DFT-LDA gives rhombohedral GaBN2 (R3m) an average high-frequency dielectric constant of 5.394, a static refractive index n(0) averaged over directions of 2.322 and an optical birefringence (extraordinary minus ordinary) of 0.058.
GGA-PBEsol predicts that Ba2TiOS3 (Immm) (remark: doubtful) has an average high-frequency dielectric constant of 8.591 and a static refractive index n(0) averaged over directions of 2.931.
SOGGA11 gives tetragonal B4P3Bi (I-42m) (remark: doubtful) an average high-frequency dielectric constant of 12.74 and a static refractive index n(0) averaged over directions of 3.570.
GGA-PBEsol predicts that tetragonal MgCd2ZnSe4 (P-42m) (remark: doubtful) has an average high-frequency dielectric constant of 6.865 and a static refractive index n(0) averaged over directions of 2.620.
SOGGA predicts that monoclinic C6H8Br2N2Ni (P2/c) (remark: doubtful) has an average high-frequency dielectric constant of 3.429 and a static refractive index n(0) averaged over directions of 1.852.
GGA-PBEsol predicts that AgAuZnSiS4 (I-4) (remark: doubtful) has an average high-frequency dielectric constant of 8.106 and a static refractive index n(0) averaged over directions of 2.847.
GGA-PBEsol predicts that monoclinic ordered Mg0.25Zn0.75O (Cm) (remark: doubtful) has an average high-frequency dielectric constant of 4.377 and a static refractive index n(0) averaged over directions of 2.092.
EV93 predicts that hexagonal Ga2CuAgO4 (P-6m2) (remark: doubtful) has an average high-frequency dielectric constant of 5.671 and a static refractive index n(0) averaged over directions of 2.381.
GGA-PBEsol gives AgIn4I5 (R-3m) (remark: doubtful) an average high-frequency dielectric constant of 9.220 and a static refractive index n(0) averaged over directions of 3.036.
GGA-PBEsol gives rhombohedral Cu3VS3Te (R3m) (remark: doubtful) an average high-frequency dielectric constant of 8.790 and a static refractive index n(0) averaged over directions of 2.965.
GGA-PBEsol predicts that RbBeAs (P63/mmc) (remark: doubtful) has an average high-frequency dielectric constant of 7.314 and a static refractive index n(0) averaged over directions of 2.704.
GGA-PBEsol gives Cs2SnF6 (Fm-3m) an average high-frequency dielectric constant of 2.134, a static refractive index n(0) averaged over directions of 1.461 and an optical birefringence (extraordinary minus ordinary) of 0.000.
GGA-PBEsol gives rhombohedral SrLaPSe (R3m) (remark: doubtful) an average high-frequency dielectric constant of 9.020 and a static refractive index n(0) averaged over directions of 3.003.
GGA-PBEsol predicts that greenockite (cadmium sulfide) (under biaxial strain of -2% in the (10-10) plane) (remark: doubtful) has an average high-frequency dielectric constant of 6.269 and a static refractive index n(0) averaged over directions of 2.504. Measurements on unstrained CdS (P63mc) find an electronic permittivity of 5.23. Measurements on unstrained CdS (wurtzite, P63mc) find a refractive index of 2.529.
AM05 predicts that ZnSiO3 (Ibam) (+1% uniaxial strain along [001]) has an average high-frequency dielectric constant of 2.672 and a static refractive index n(0) averaged over directions of 1.635. Experiment gives unstrained ZnSiO3 (amorphous) a refractive index of 1.65 (at 589 nm).
GGA-PBEsol predicts that tetragonal BiAsS4 (I-4) (remark: doubtful) has an average high-frequency dielectric constant of 13.02 and a static refractive index n(0) averaged over directions of 3.608.
GGA-PBEsol predicts that Cd2Zn2S3Se (P3m1) (on the lattice of Mg2Zn2S3Se) (remark: doubtful) has an average high-frequency dielectric constant of 6.469 and a static refractive index n(0) averaged over directions of 2.543.
GGA-PBEsol predicts that triclinic calcium carbide (P-1) (relaxed from P-1 polymorph 1) has an average high-frequency dielectric constant of 4.179 and a static refractive index n(0) averaged over directions of 2.044. When CaC2 (tetragonal, I4/mmm) is measured, the refractive index is 1.75 (at 589 nm, single value).
AK13 predicts that trigonal Na2BeGeP2 (P3m1) has an average high-frequency dielectric constant of 6.288, an optical absorption threshold at 10 per micron of 3.057 eV, a 589 nm reflectivity of 22.08 %, a 589 nm refractive index of 2.773, an imaginary refractive index (589 nm) of 0.000 and a 193 nm refractive index of 1.806.
GGA-PBEsol predicts that tetragonal Tl2CdTiS4 (I-42m) has an average high-frequency dielectric constant of 8.848 and a static refractive index n(0) averaged over directions of 2.975.
GGA-PBEsol predicts that Sr2TiPbO6 (R-3) has an average high-frequency dielectric constant of 5.867, a static refractive index n(0) averaged over directions of 2.422 and an optical birefringence (extraordinary minus ordinary) of -0.035.
EV93 predicts that hexagonal NaScAsH (P6_3mc) has an average high-frequency dielectric constant of 7.947 and a static refractive index n(0) averaged over directions of 2.819.
GGA-PBEsol gives monoclinic CsKLiSb (P2_1/m) (remark: doubtful) an average high-frequency dielectric constant of 6.754 and a static refractive index n(0) averaged over directions of 2.599.
GGA-PBEsol gives monoclinic Fr3CuAg2Bi2 (C2/m) (remark: doubtful) an average high-frequency dielectric constant of 9.026 and a static refractive index n(0) averaged over directions of 3.004.